With optB88-vdW, we obtain for Mn₅Fe₃ (R32) (remark: doubtful: it includes the strain energy of another functional's geometry) an alloy formation energy referenced to the Pm3̄n phases of manganese and iron of 254.7 meV per atom.